Computed values

At the DFT-HSE06 level, chalcopyrite BeCN2 shows a computed Eg of 5.2 eV.